First-principles data

surface reaction CH2CH(C)O_ads → CHCH(C)O_ads + H_ads on single-crystal Mo(111)
functional: harmonic transition-state theory on rev-vdW-DF2
remark: this method missed its lab check on barriers
log10 k_fwd (s⁻¹) at 200 °C: 7.2
log10 k_fwd (s⁻¹) at 300 °C: 8.2
log10 k_fwd (s⁻¹) at 400 °C: 8.9
common logarithm of the rate constant of the back reaction in s⁻¹ per site, at 300 °C and unit coverages: 3.8

the reaction acac* + H2O* → Hacac* + OH* on Ru(10-15), Hacac: acetylacetone (enol), acac: acetylacetonate
functional: harmonic transition-state theory on RPBE//rev-vdW-DF2
log₁₀(k1/s⁻¹), forward step, per site with θ = 1 for each adsorbed reactant, T = 200 °C: 3.8
log₁₀(k1/s⁻¹), forward step, per site with θ = 1 for each adsorbed reactant, T = 300 °C: 5.1
log₁₀(k1/s⁻¹), forward step, per site with θ = 1 for each adsorbed reactant, T = 400 °C: 6.0
common logarithm of the rate constant of the back reaction in s⁻¹ per site, at 300 °C and unit coverages: 5.4